Relaxed structures from a DFT study of Cl on C's site at the Si core of the basal 30° Shockley partial in SiC (P63mc)

They can include metastable forms and reference structures, such as a clean host or a free molecule. Learned potentials proposed many of the starting structures, and made any amorphous part.

The defect in the dipole's cell (C447ClSi448, net moment 1 μB), relaxed in r2SCAN:
896
Lattice="19.1785 -20.1684 -0.681 18.2296 20.1684 0.7312 0 0 12.3107" pbc="T T T"
Si 11.866 0.264 0.04
C 19.037 -2.832 0.143
C 24.397 -2.796 0.055
Si 20.799 -2.197 0.104
C 15.389 -0.33 0.075
C 17.275 -17.956 0.203
Si 20.838 -17.333 0.203
C 20.888 -5.352 0.228
Si 19.098 -4.728 0.216
Si 24.476 -4.693 0.236
Si 15.483 -2.218 0.181
C 15.555 -15.432 0.289
C 20.888 -15.444 0.254
Si 19.115 -14.809 0.264
C 19.14 -12.914 0.291
C 24.5 -12.934 0.317
Si 15.586 -12.286 0.323
Si 20.925 -12.291 0.292
C 15.591 -10.403 0.321
C 20.929 -10.4 0.3
Si 17.368 -9.772 0.297
Si 22.712 -9.767 0.324
C 17.358 -7.879 0.276
C 22.699 -7.863 0.314
Si 15.58 -7.261 0.291
Si 20.914 -7.244 0.275
C 15.557 -5.376 0.261
Si 13.778 -4.755 0.304
C 13.736 -2.863 0.268
Si 10.248 -2.318 0.333
C 13.806 -12.901 0.361
C 10.257 -10.389 0.422
C 26.287 -10.416 0.391
Si 12.037 -9.773 0.371
C 12.032 -7.892 0.35
Si 10.253 -7.284 0.412
Si 26.282 -7.267 0.415
C 10.249 -5.413 0.417
C 26.25 -5.368 0.357
Si 28.077 -9.793 0.458
C 28.08 -7.896 0.483
Si 8.48 -4.784 0.494
C 8.486 -2.907 0.535
C 31.705 -5.362 0.633
Si 29.933 -4.717 0.589
Si 8.668 0.247 0.592
C 3.225 -2.845 0.675
C 30.075 -2.806 0.712
Si 5.002 -2.222 0.655
Si 31.855 -2.189 0.741
C 5.077 -0.328 0.753
Si 3.329 0.312 0.785
C 31.917 -0.289 0.866
Si 35.435 0.323 0.854
Si 30.184 0.372 0.914
C 3.427 2.201 0.88
Si 7.051 2.785 0.941
C 8.848 2.112 0.99
C 30.216 2.256 1.032
Si 33.746 2.849 0.97
C 7.09 4.681 1
Si 5.303 5.334 0.968
Si 7.111 7.852 1.045
Si 28.487 2.976 1.133
Si 10.698 5.292 1.124
Si 32.02 5.379 1.069
C 10.691 7.204 1.129
C 28.493 4.83 1.157
Si 26.711 5.425 1.226
C 26.709 7.301 1.223
Si 12.475 7.844 1.211
Si 28.488 7.908 1.166
C 12.472 9.74 1.226
Si 24.927 10.402 1.222
C 24.93 12.282 1.22
C 25.003 2.25 1.293
Si 12.522 2.784 1.349
Si 23.224 2.866 1.346
C 12.497 4.681 1.258
C 17.863 4.727 1.349
C 23.183 4.755 1.305
Si 16.075 5.349 1.323
Si 21.403 5.375 1.329
C 16.053 7.244 1.284
C 21.384 7.267 1.302
Si 17.828 7.876 1.302
Si 23.154 7.899 1.276
C 17.821 9.764 1.295
C 23.151 9.778 1.262
Si 14.254 10.383 1.27
Si 19.599 10.4 1.293
C 14.267 12.283 1.297
C 19.609 12.292 1.303
Si 12.486 12.908 1.271
Si 17.835 12.913 1.317
Si 23.161 12.91 1.269
C 23.178 14.792 1.303
Si 21.415 15.431 1.344
Si 25.083 0.342 1.375
C 14.337 2.189 1.413
C 19.701 2.219 1.407
Si 17.913 2.838 1.412
C 17.864 14.803 1.353
Si 16.096 15.435 1.36
C 16.153 17.333 1.426
Si 17.939 17.963 1.434
C 23.35 -0.293 1.479
Si 19.799 0.324 1.507
C 18.014 19.859 1.509
Si 23.529 -2.173 1.603
C 18.052 -0.319 1.555
Si 14.446 0.298 1.589
C 19.935 -17.96 1.73
Si 18.172 -17.328 1.75
C 16.384 -2.846 1.719
C 21.745 -2.816 1.657
Si 18.139 -2.209 1.667
C 12.658 -0.352 1.686
C 18.217 -15.439 1.799
Si 16.449 -14.803 1.828
Si 21.792 -14.818 1.801
C 21.816 -12.921 1.829
Si 18.252 -12.29 1.834
C 18.258 -10.402 1.836
Si 20.037 -9.769 1.834
C 14.692 -7.881 1.839
C 20.026 -7.873 1.816
Si 18.244 -7.253 1.807
C 18.218 -5.365 1.766
C 23.589 -5.322 1.802
Si 16.435 -4.739 1.781
Si 21.784 -4.714 1.754
Si 12.823 -2.234 1.799
C 16.471 -12.912 1.854
Si 12.925 -12.272 1.91
Si 23.603 -12.303 1.853
C 12.927 -10.396 1.902
C 23.603 -10.411 1.87
Si 14.702 -9.771 1.862
Si 25.386 -9.782 1.924
C 25.368 -7.885 1.938
Si 12.912 -7.266 1.876
Si 23.596 -7.235 1.856
C 12.891 -5.38 1.859
Si 11.112 -4.758 1.938
C 11.063 -2.832 1.946
Cl 27.3 -2.696 1.866
Si 9.365 -9.772 1.969
C 9.363 -7.897 1.957
Si 7.591 -7.275 2.019
C 7.599 -5.4 2.043
Si 27.191 -5.279 1.952
Si 28.963 -7.27 2.055
C 29.041 -5.349 2.099
Si 5.841 -4.75 2.107
Si 7.666 -2.259 2.117
Si 32.608 -4.731 2.195
C 5.878 -2.856 2.167
Si 2.356 -2.209 2.227
C 7.827 -0.368 2.195
C 32.689 -2.826 2.29
Si 34.474 -2.201 2.304
Si 29.431 -2.073 2.266
C 2.426 -0.314 2.303
Si 0.675 0.319 2.329
Si 6.028 0.286 2.281
Si 27.652 0.542 2.338
C 34.543 -0.304 2.389
Si 32.791 0.339 2.429
C 6.127 2.173 2.449
Si 4.346 2.818 2.435
C 29.329 -0.257 2.488
C 32.855 2.225 2.51
C 4.394 4.71 2.492
Si 9.78 2.725 2.62
Si 31.104 2.872 2.574
C 9.791 4.641 2.628
C 31.129 4.756 2.616
Si 8.001 5.305 2.563
C 8.008 7.214 2.59
C 27.629 2.361 2.697
Si 29.373 5.424 2.688
C 29.378 7.299 2.697
Si 9.795 7.84 2.66
C 9.792 9.741 2.692
Si 25.855 2.92 2.8
C 25.831 4.792 2.782
Si 13.394 5.326 2.799
Si 24.055 5.4 2.828
C 13.376 7.226 2.765
C 18.721 7.256 2.847
C 24.044 7.284 2.811
Si 15.155 7.863 2.813
Si 20.493 7.886 2.84
Si 25.818 7.908 2.767
C 15.148 9.755 2.814
C 20.488 9.771 2.828
C 25.816 9.78 2.753
Si 11.578 10.377 2.758
Si 16.929 10.392 2.833
Si 22.263 10.404 2.806
C 11.585 12.277 2.792
C 22.271 12.292 2.811
Si 15.163 12.909 2.846
Si 20.5 12.915 2.843
C 11.605 2.134 2.892
C 22.354 2.232 2.902
Si 15.235 2.824 2.94
Si 20.572 2.85 2.93
C 15.189 4.712 2.862
C 20.526 4.738 2.879
Si 18.743 5.362 2.88
C 16.941 12.288 2.852
C 15.199 14.803 2.887
C 20.524 14.801 2.878
Si 18.758 15.435 2.902
C 26.055 -0.24 2.977
Si 22.442 0.337 3.003
C 17.032 2.207 2.959
C 18.806 17.329 2.963
C 15.395 -0.334 3.117
C 20.695 -0.309 3.06
Si 17.14 0.312 3.068
C 19.046 -2.832 3.214
C 24.458 -2.786 3.23
Si 15.48 -2.222 3.243
Si 20.812 -2.197 3.174
C 17.276 -17.955 3.283
Si 20.84 -17.334 3.28
C 20.889 -15.444 3.332
Si 19.115 -14.809 3.342
C 15.557 -5.377 3.334
C 20.892 -5.353 3.3
Si 19.099 -4.729 3.29
C 13.734 -2.868 3.323
Si 11.788 0.254 3.288
C 15.555 -15.432 3.368
C 13.807 -12.901 3.439
C 19.14 -12.914 3.369
C 24.499 -12.93 3.394
Si 15.586 -12.287 3.4
Si 20.925 -12.292 3.369
C 15.591 -10.403 3.396
C 20.93 -10.401 3.377
Si 12.037 -9.772 3.447
Si 17.368 -9.772 3.374
Si 22.713 -9.767 3.4
C 12.033 -7.892 3.427
C 17.358 -7.881 3.351
C 22.701 -7.863 3.39
Si 15.58 -7.261 3.367
Si 20.915 -7.245 3.352
Si 13.778 -4.758 3.375
Si 24.478 -4.7 3.353
C 10.257 -10.386 3.5
C 26.288 -10.416 3.474
Si 28.076 -9.788 3.546
Si 10.253 -7.286 3.48
Si 26.291 -7.253 3.48
C 10.247 -5.416 3.487
C 26.254 -5.328 3.523
Si 26.14 -2.027 3.519
C 28.08 -7.884 3.592
Si 8.477 -4.79 3.582
C 8.473 -2.918 3.645
Si 10.226 -2.317 3.593
C 31.694 -5.358 3.711
Si 29.923 -4.72 3.675
C 3.227 -2.844 3.747
Si 5.004 -2.221 3.724
C 30.012 -2.811 3.809
Si 31.829 -2.183 3.85
C 5.086 -0.327 3.796
Si 3.334 0.312 3.842
Si 8.593 0.262 3.841
Si 35.438 0.324 3.938
C 31.888 -0.287 3.967
C 3.43 2.201 3.955
Si 7.037 2.801 4.027
Si 5.3 5.339 4.047
Si 30.138 0.381 4.05
C 8.812 2.136 4.087
C 30.216 2.256 4.122
Si 33.747 2.85 4.053
C 7.082 4.691 4.08
Si 32.022 5.379 4.149
Si 7.112 7.852 4.125
C 10.216 -0.508 4.156
Si 28.477 2.935 4.224
C 28.488 4.808 4.236
Si 10.699 5.293 4.199
C 10.692 7.205 4.208
Si 28.488 7.911 4.243
C 12.502 4.685 4.329
Si 26.714 5.424 4.303
C 26.711 7.301 4.298
Si 12.474 7.846 4.29
C 12.47 9.745 4.307
C 23.151 9.779 4.338
Si 14.253 10.385 4.349
Si 24.927 10.403 4.299
C 24.931 12.284 4.296
Si 12.481 12.91 4.345
Si 23.162 12.91 4.345
C 24.993 2.28 4.365
Si 12.535 2.794 4.421
Si 23.213 2.876 4.42
C 17.861 4.726 4.426
C 23.179 4.761 4.382
Si 16.073 5.348 4.401
Si 21.4 5.378 4.406
C 16.052 7.244 4.363
C 21.383 7.269 4.38
Si 17.827 7.876 4.38
Si 23.153 7.901 4.352
C 17.82 9.765 4.373
Si 19.599 10.399 4.37
C 14.263 12.286 4.375
C 19.609 12.292 4.381
Si 17.835 12.913 4.396
C 17.865 14.803 4.433
C 23.179 14.793 4.376
Si 16.096 15.435 4.442
Si 21.416 15.431 4.419
C 23.35 -0.281 4.549
Si 25.091 0.404 4.479
C 14.354 2.19 4.485
C 19.695 2.219 4.482
Si 17.908 2.837 4.488
C 16.157 17.332 4.515
Si 17.941 17.964 4.518
C 18.028 -0.319 4.629
Si 14.531 0.297 4.649
Si 19.781 0.323 4.58
C 18.015 19.859 4.591
C 21.717 -2.82 4.736
Si 18.125 -2.209 4.735
Si 23.477 -2.169 4.731
C 12.843 -0.368 4.742
C 19.938 -17.96 4.808
Si 18.173 -17.328 4.828
C 18.213 -5.366 4.839
Si 21.774 -4.722 4.833
C 16.369 -2.843 4.791
C 18.218 -15.439 4.877
Si 16.449 -14.803 4.907
Si 21.79 -14.813 4.88
C 16.47 -12.911 4.932
C 21.816 -12.917 4.907
Si 18.252 -12.29 4.912
Si 23.606 -12.298 4.931
C 18.257 -10.402 4.913
C 23.607 -10.404 4.947
Si 14.707 -9.776 4.94
Si 20.036 -9.77 4.911
C 14.703 -7.894 4.916
C 20.023 -7.874 4.891
Si 18.241 -7.254 4.882
Si 23.596 -7.238 4.934
C 12.924 -5.419 4.936
C 23.573 -5.338 4.883
Si 16.429 -4.738 4.856
Si 12.868 -2.261 4.872
Si 12.925 -12.271 4.988
C 12.928 -10.395 4.979
Si 9.366 -9.768 5.048
Si 25.392 -9.769 5.006
C 9.366 -7.889 5.035
C 25.384 -7.865 5.02
Si 12.929 -7.285 4.954
Si 11.152 -4.838 5.012
Si 27.185 -4.666 5.031
C 11.164 -3.009 5.015
C 27.202 -2.721 4.971
Si 7.59 -7.276 5.098
Si 28.968 -7.235 5.138
C 7.592 -5.405 5.124
C 28.977 -5.317 5.166
Si 5.832 -4.756 5.185
C 5.846 -2.87 5.247
Si 7.603 -2.251 5.199
Si 32.596 -4.731 5.277
Si 2.365 -2.209 5.305
Si 29.04 -2.129 5.303
C 7.616 -0.359 5.296
C 32.665 -2.832 5.371
Si 34.46 -2.2 5.384
C 2.446 -0.314 5.379
Si 0.685 0.318 5.407
Si 5.931 0.303 5.372
C 34.54 -0.305 5.466
C 29.175 -0.249 5.537
Si 32.789 0.336 5.507
C 6.102 2.187 5.529
Si 4.336 2.831 5.516
C 32.854 2.225 5.59
C 4.389 4.718 5.57
Si 8.003 5.306 5.641
Si 9.799 2.738 5.687
Si 31.102 2.872 5.656
C 9.797 4.649 5.705
C 31.129 4.757 5.695
C 8.009 7.216 5.67
Si 9.795 7.841 5.74
C 27.587 2.385 5.767
Si 29.373 5.426 5.758
C 13.375 7.225 5.845
C 29.378 7.301 5.771
Si 25.818 7.911 5.844
C 9.791 9.743 5.774
C 25.817 9.784 5.829
Si 11.571 10.387 5.836
C 10.243 -0.517 5.895
Si 25.831 2.954 5.874
C 15.187 4.712 5.943
C 25.822 4.816 5.858
Si 13.392 5.323 5.88
Si 24.047 5.412 5.906
C 18.72 7.257 5.924
C 24.041 7.293 5.888
Si 15.154 7.864 5.891
Si 20.492 7.889 5.917
C 15.146 9.757 5.892
C 20.488 9.773 5.905
Si 16.928 10.393 5.911
Si 22.264 10.405 5.883
C 11.575 12.298 5.871
C 16.938 12.29 5.929
C 22.273 12.293 5.888
Si 15.159 12.912 5.924
Si 20.501 12.916 5.92
C 25.935 -0.267 6.016
C 11.637 2.152 5.952
C 17.029 2.207 6.041
C 22.344 2.241 5.975
Si 15.231 2.822 6.021
Si 20.565 2.854 6.005
C 20.522 4.742 5.956
Si 18.741 5.364 5.957
C 15.191 14.805 5.965
C 20.526 14.802 5.955
Si 18.761 15.436 5.98
C 18.813 17.33 6.043
C 20.679 -0.308 6.126
Si 22.422 0.347 6.071
Si 27.587 0.568 6.132
Si 20.771 -2.198 6.243
C 15.387 -0.33 6.228
Si 11.867 0.264 6.195
Si 17.135 0.312 6.165
C 19.017 -2.835 6.28
C 24.405 -2.796 6.3
Si 15.48 -2.219 6.332
C 17.275 -17.955 6.36
Si 20.839 -17.332 6.359
C 15.554 -15.432 6.446
C 20.889 -15.443 6.41
Si 19.115 -14.808 6.42
C 19.14 -12.914 6.447
Si 20.925 -12.291 6.447
C 17.358 -7.88 6.43
Si 15.579 -7.261 6.445
Si 20.912 -7.249 6.427
C 15.556 -5.376 6.414
C 20.881 -5.359 6.374
Si 19.091 -4.731 6.364
Si 24.461 -4.7 6.426
C 13.734 -2.863 6.421
Si 26.18 -2.119 6.42
C 13.806 -12.901 6.518
C 24.502 -12.93 6.472
Si 15.585 -12.286 6.479
C 15.591 -10.403 6.476
C 20.929 -10.401 6.455
Si 12.037 -9.772 6.526
Si 17.368 -9.772 6.452
Si 22.711 -9.768 6.477
C 12.033 -7.891 6.506
C 22.697 -7.87 6.465
Si 13.777 -4.756 6.458
Si 10.248 -2.318 6.488
C 10.258 -10.387 6.577
C 26.289 -10.409 6.551
Si 28.071 -9.77 6.62
Si 10.253 -7.284 6.568
Si 26.281 -7.21 6.569
C 10.249 -5.413 6.572
C 26.276 -5.287 6.556
Si 8.48 -4.784 6.649
C 28.066 -7.854 6.656
C 8.486 -2.907 6.69
Si 8.668 0.247 6.747
C 31.673 -5.346 6.787
Si 29.889 -4.693 6.751
C 3.228 -2.845 6.831
C 29.918 -2.792 6.842
Si 5.004 -2.222 6.811
Si 31.753 -2.189 6.903
C 5.077 -0.328 6.909
Si 3.331 0.312 6.941
C 31.879 -0.293 7.024
Si 35.433 0.323 7.014
C 3.428 2.202 7.036
Si 30.136 0.347 7.103
C 8.848 2.112 7.145
Si 7.051 2.785 7.097
Si 33.746 2.849 7.131
Si 5.304 5.336 7.124
C 30.199 2.246 7.191
C 7.09 4.681 7.155
Si 32.019 5.379 7.228
Si 7.113 7.856 7.203
Si 28.475 2.98 7.293
C 28.489 4.835 7.31
Si 10.698 5.293 7.281
C 10.692 7.206 7.287
Si 28.489 7.91 7.321
C 24.971 2.299 7.425
C 12.497 4.68 7.413
Si 26.709 5.434 7.381
C 16.052 7.245 7.439
C 26.709 7.308 7.376
Si 12.473 7.85 7.368
Si 23.151 7.903 7.431
C 12.467 9.752 7.383
C 23.15 9.781 7.416
Si 14.25 10.389 7.426
Si 19.599 10.401 7.447
Si 24.927 10.402 7.378
C 24.931 12.282 7.375
Si 12.473 12.923 7.427
Si 23.162 12.91 7.425
Si 25.014 0.413 7.521
Si 12.522 2.784 7.505
Si 23.202 2.89 7.494
C 17.861 4.728 7.504
C 23.171 4.772 7.459
Si 16.074 5.35 7.478
Si 21.395 5.383 7.484
C 21.38 7.273 7.457
Si 17.827 7.877 7.458
C 17.821 9.766 7.45
C 14.256 12.291 7.453
C 19.609 12.293 7.458
Si 17.834 12.914 7.472
C 17.863 14.804 7.509
C 23.179 14.792 7.458
Si 16.094 15.436 7.517
Si 21.417 15.431 7.499
C 23.297 -0.286 7.622
C 14.338 2.189 7.569
C 19.696 2.22 7.56
Si 17.91 2.839 7.566
C 16.153 17.332 7.587
Si 17.938 17.964 7.592
C 18.043 -0.321 7.707
Si 14.447 0.298 7.744
Si 19.787 0.325 7.659
C 18.013 19.86 7.666
C 21.65 -2.824 7.789
Si 18.127 -2.21 7.815
Si 23.399 -2.186 7.756
C 12.659 -0.352 7.842
C 19.936 -17.959 7.885
Si 18.172 -17.327 7.905
C 18.215 -5.366 7.918
C 23.56 -5.354 7.95
Si 16.432 -4.739 7.934
Si 21.76 -4.721 7.904
C 16.376 -2.847 7.87
C 18.217 -15.438 7.954
Si 16.449 -14.803 7.983
Si 21.794 -14.816 7.957
C 16.471 -12.911 8.009
C 21.819 -12.917 7.985
Si 18.252 -12.289 7.989
Si 23.607 -12.295 8.008
C 18.257 -10.402 7.991
C 23.609 -10.399 8.025
Si 14.702 -9.77 8.017
Si 20.036 -9.77 7.989
C 14.693 -7.88 7.994
C 20.024 -7.874 7.969
Si 12.912 -7.265 8.032
Si 18.243 -7.254 7.961
Si 23.588 -7.241 8.008
C 12.892 -5.379 8.015
Si 12.824 -2.234 7.955
Si 12.924 -12.272 8.066
C 12.927 -10.396 8.057
Si 9.365 -9.772 8.125
Si 25.394 -9.76 8.079
C 9.363 -7.897 8.113
C 25.385 -7.846 8.093
Si 11.112 -4.758 8.094
Si 27.166 -4.632 8.134
C 11.064 -2.832 8.101
C 27.141 -2.685 8.086
Si 7.591 -7.275 8.174
Si 28.959 -7.217 8.218
C 7.6 -5.4 8.199
C 28.965 -5.305 8.252
Si 5.842 -4.75 8.262
Si 32.591 -4.724 8.348
C 5.88 -2.857 8.323
Si 7.667 -2.259 8.273
C 32.65 -2.826 8.422
Si 2.358 -2.209 8.382
Si 29.014 -2.154 8.41
Si 34.447 -2.201 8.448
C 7.828 -0.368 8.351
Si 6.028 0.286 8.436
C 2.427 -0.314 8.457
C 34.53 -0.304 8.54
Si 0.676 0.32 8.484
Si 27.603 0.563 8.481
C 29.246 -0.282 8.649
Si 32.77 0.332 8.582
C 6.127 2.173 8.604
Si 4.346 2.819 8.591
C 4.395 4.711 8.647
C 32.848 2.222 8.663
Si 31.093 2.864 8.73
Si 8.001 5.306 8.719
C 8.009 7.216 8.745
C 27.605 2.382 8.848
Si 9.78 2.725 8.775
C 9.791 4.641 8.783
C 31.125 4.753 8.771
Si 29.37 5.423 8.843
Si 9.794 7.846 8.815
C 9.788 9.753 8.847
Si 25.835 2.942 8.947
C 25.824 4.811 8.932
C 13.377 7.227 8.919
C 29.377 7.299 8.852
Si 25.817 7.91 8.923
C 25.816 9.782 8.908
Si 11.569 10.392 8.914
C 11.569 12.303 8.949
C 25.954 -0.135 9.031
C 11.606 2.133 9.047
C 15.189 4.712 9.018
C 20.521 4.743 9.034
Si 13.394 5.327 8.954
Si 18.74 5.364 9.036
Si 24.048 5.411 8.983
C 18.719 7.258 9.002
C 24.041 7.292 8.966
Si 15.155 7.865 8.968
Si 20.491 7.89 8.996
C 15.147 9.758 8.968
C 20.487 9.774 8.984
Si 16.928 10.394 8.988
Si 22.263 10.405 8.962
C 16.938 12.291 9.006
C 22.271 12.292 8.966
Si 15.159 12.914 9
Si 20.5 12.915 8.998
C 15.188 14.807 9.038
C 20.524 14.801 9.033
C 17.033 2.207 9.116
C 22.344 2.244 9.055
Si 15.236 2.823 9.096
Si 20.566 2.855 9.085
Si 18.759 15.435 9.056
C 18.808 17.329 9.118
C 20.675 -0.307 9.214
Si 17.141 0.311 9.226
Si 22.417 0.347 9.155
C 24.247 -2.821 9.272
Si 20.768 -2.198 9.325
C 15.397 -0.334 9.274
C 17.275 -17.955 9.434
Si 20.84 -17.333 9.434
Si 19.09 -4.729 9.445
C 19.015 -2.834 9.367
Si 15.483 -2.222 9.401
Si 25.927 -1.982 9.366
Si 11.789 0.253 9.444
C 15.555 -15.431 9.521
C 20.889 -15.443 9.486
Si 19.115 -14.809 9.497
C 19.14 -12.914 9.524
C 24.499 -12.927 9.55
Si 20.925 -12.291 9.525
C 20.928 -10.401 9.532
Si 17.368 -9.772 9.53
C 17.359 -7.879 9.507
C 22.696 -7.87 9.544
Si 15.58 -7.261 9.523
Si 20.911 -7.247 9.506
C 15.558 -5.376 9.491
C 20.88 -5.356 9.455
Si 13.779 -4.758 9.531
Si 24.443 -4.696 9.485
C 13.736 -2.867 9.48
C 13.807 -12.901 9.594
Si 15.586 -12.286 9.555
C 15.591 -10.403 9.551
C 26.288 -10.412 9.624
Si 12.037 -9.772 9.602
Si 22.71 -9.768 9.555
C 12.033 -7.891 9.583
Si 10.253 -7.286 9.636
C 10.248 -5.416 9.643
C 26.267 -5.276 9.65
C 10.257 -10.387 9.655
Si 28.069 -9.771 9.696
C 28.064 -7.856 9.733
Si 26.276 -7.2 9.653
Si 8.477 -4.79 9.738
Si 10.227 -2.317 9.749
Si 29.904 -4.704 9.831
C 8.474 -2.918 9.801
C 31.688 -5.355 9.862
C 3.227 -2.845 9.902
C 29.975 -2.805 9.924
Si 5.005 -2.221 9.88
Si 31.772 -2.189 9.969
C 5.086 -0.327 9.952
Si 3.334 0.312 9.997
Si 8.593 0.262 9.996
C 31.869 -0.291 10.113
Si 35.435 0.323 10.086
C 3.431 2.201 10.11
Si 30.105 0.349 10.187
C 8.812 2.136 10.242
Si 7.037 2.801 10.182
Si 33.745 2.85 10.202
C 7.082 4.692 10.234
Si 5.3 5.341 10.202
C 10.216 -0.508 10.311
C 30.204 2.241 10.272
Si 32.02 5.379 10.301
Si 7.112 7.855 10.278
Si 28.472 2.931 10.375
C 28.484 4.806 10.391
Si 10.7 5.293 10.353
C 10.693 7.205 10.359
Si 12.475 7.847 10.442
Si 28.487 7.91 10.399
C 24.977 2.318 10.509
C 12.502 4.685 10.484
C 23.172 4.773 10.537
Si 26.71 5.422 10.459
C 16.052 7.244 10.517
C 21.381 7.273 10.535
C 26.709 7.3 10.455
Si 17.827 7.876 10.536
Si 23.152 7.902 10.509
C 12.47 9.747 10.456
C 17.82 9.765 10.528
C 23.15 9.78 10.495
Si 14.253 10.386 10.502
Si 19.599 10.4 10.526
Si 24.927 10.403 10.455
C 14.262 12.287 10.528
C 19.609 12.293 10.536
C 24.931 12.284 10.452
Si 12.481 12.918 10.504
Si 17.834 12.914 10.55
Si 23.162 12.91 10.5
C 23.179 14.793 10.531
Si 25.072 0.445 10.576
C 14.355 2.19 10.641
C 19.698 2.219 10.642
Si 12.535 2.794 10.576
Si 17.91 2.837 10.646
Si 23.207 2.891 10.573
C 17.861 4.726 10.583
Si 16.073 5.348 10.556
Si 21.397 5.384 10.561
C 17.863 14.803 10.585
Si 16.093 15.436 10.591
Si 21.416 15.431 10.574
C 23.338 -0.277 10.687
Si 19.785 0.323 10.743
C 16.151 17.332 10.654
Si 17.937 17.964 10.665
C 18.013 19.859 10.742
Si 23.416 -2.18 10.817
C 18.031 -0.318 10.792
Si 14.532 0.297 10.807
C 21.665 -2.82 10.881
Si 18.129 -2.208 10.901
C 12.844 -0.368 10.898
C 19.938 -17.96 10.961
Si 18.173 -17.328 10.981
C 18.217 -15.439 11.031
Si 21.79 -14.813 11.035
C 20.024 -7.872 11.049
Si 18.242 -7.252 11.04
C 18.215 -5.363 11
C 23.56 -5.344 11.029
Si 16.43 -4.737 11.015
Si 21.764 -4.718 10.985
C 16.371 -2.842 10.954
Si 12.87 -2.261 11.029
Si 16.449 -14.803 11.06
C 16.47 -12.911 11.087
C 21.815 -12.917 11.063
Si 12.924 -12.272 11.142
Si 18.252 -12.289 11.067
Si 23.604 -12.299 11.087
C 12.928 -10.395 11.135
C 18.257 -10.402 11.069
C 23.605 -10.405 11.103
Si 14.707 -9.776 11.095
Si 20.036 -9.769 11.068
Si 25.389 -9.772 11.15
C 14.704 -7.893 11.072
Si 12.929 -7.285 11.11
Si 23.591 -7.238 11.085
C 12.925 -5.419 11.092
Si 9.366 -9.768 11.203
C 9.366 -7.889 11.191
C 25.375 -7.872 11.16
Si 11.153 -4.838 11.168
Si 27.258 -4.677 11.235
C 11.165 -3.009 11.171
Si 7.59 -7.277 11.253
Si 28.988 -7.255 11.29
C 7.592 -5.405 11.279
C 29.025 -5.372 11.335
Si 5.832 -4.756 11.341
Si 32.603 -4.732 11.422
C 5.846 -2.87 11.402
Si 7.603 -2.251 11.355
C 27.486 -2.911 11.467
C 32.676 -2.832 11.493
Si 2.363 -2.209 11.458
Si 29.111 -2.182 11.504
Si 34.463 -2.202 11.521
C 7.616 -0.359 11.452
C 2.445 -0.314 11.533
Si 5.931 0.302 11.528
C 34.544 -0.305 11.613
Si 0.683 0.318 11.56
Si 32.793 0.337 11.642
Si 25.973 -1.987 11.671
C 29.2 -0.271 11.716
C 6.102 2.187 11.684
C 32.855 2.226 11.738
Si 4.335 2.83 11.671
C 4.388 4.718 11.725
Si 9.799 2.738 11.842
Si 31.103 2.872 11.796
C 31.129 4.757 11.845
Si 8.003 5.306 11.795
C 8.009 7.215 11.822
C 27.6 2.371 11.927
C 9.797 4.649 11.859
Si 29.372 5.424 11.911
C 29.377 7.299 11.926
Si 9.795 7.839 11.889
C 9.793 9.739 11.918
Si 25.839 2.933 12.031
C 25.824 4.803 12.019
Si 13.392 5.322 12.034
C 13.375 7.224 11.997
C 24.042 7.289 12.045
Si 15.154 7.862 12.046
Si 25.818 7.908 12
C 15.148 9.755 12.046
C 25.817 9.782 11.986
Si 11.578 10.378 11.99
Si 22.264 10.405 12.04
C 11.59 12.278 12.026
C 22.272 12.293 12.044
C 10.243 -0.517 12.05
C 25.939 -0.186 12.103
C 11.636 2.152 12.107
C 22.357 2.237 12.135
C 15.188 4.711 12.099
C 20.525 4.74 12.112
Si 18.743 5.362 12.114
Si 24.05 5.406 12.062
C 18.721 7.256 12.08
Si 20.493 7.888 12.074
C 20.488 9.773 12.062
Si 16.929 10.392 12.066
C 16.94 12.288 12.083
Si 15.162 12.91 12.078
Si 20.501 12.916 12.075
C 15.196 14.803 12.116
C 20.525 14.802 12.11
Si 18.759 15.436 12.133
Si 22.449 0.341 12.225
C 17.031 2.207 12.198
Si 15.232 2.822 12.177
Si 20.574 2.851 12.164
C 18.809 17.331 12.194
C 20.699 -0.307 12.293
Si 17.138 0.312 12.325
Si 27.607 0.547 12.283
